Computed values

zirconium titanium nitride (Zr3Ti3N) [Fd-3m] by r²SCAN => average QTAIM charge of Zr 0.88 e, average QTAIM charge of Ti -0.24 e, average QTAIM charge of N -1.93 e
Sc3RuGa3Si2 [P-62m] by r²SCAN => average QTAIM charge of Sc 1.54 e, average QTAIM charge of Ru -1.36 e, average QTAIM charge of Ga -0.10 e, average QTAIM charge of Si -1.48 e
LaBO3 [Ama2] by r²SCAN shifted to the HSE06 gap => refractive index along the a axis at 589 nm 1.86, b-axis refractive index at 589 nm 1.74, refractive index along the c axis at 589 nm 1.77; vs expt.: LaBO3 (Pnma): refractive index = 1.856 (at 589 nm, middle principal value), refractive index = 1.8 (at 589 nm, least principal value)
CoPt [I41/amd] by r²SCAN => CIELAB lightness 85, a* (CIELAB colour) 1, yellowness (b*) 3, chroma (C*_ab) 3
potassium tungsten chloride (KWCl6) [C2/c] by r²SCAN+U+rVV10 => b-axis hole mass m_h,b 4.5 m_0, effective mass of holes at an angle of 4° to [101] 12 m_0, effective mass of holes at an angle of 5° to [10−1] 18 m_0
francium bismuth cadmium chloride (FrBiCdCl6) [P312] by r²SCAN+rVV10 shifted to the HSE06 gap => long-wavelength refractive index 1.78, optical dielectric constant 3.18, n at 589 nm 1.83, long-wavelength birefringence 0.013, birefringence at a wavelength of 589 nm 0.016, reciprocal dispersive power 24
Na3TaSeS3 [R3m] by r²SCAN+rVV10 => Ta–S nearest-neighbor distance 2.28 Å, Ta–Se nearest-neighbor distance 2.41 Å, Na–S nearest-neighbor distance 2.79 Å
Ba2Au3SnGe4 [P-4m2] by r²SCAN => Ba-5d N(E_F) per eV per Ba atom 0.28, Au-5d N(E_F) per eV per Au atom 0.11, Sn-5s N(E_F) per eV per Sn atom 0.069, Sn-5p N(E_F) per eV per Sn atom 0.22, Ge-4s N(E_F) per eV per Ge atom 0.042, Ge-4p N(E_F) per eV per Ge atom 0.42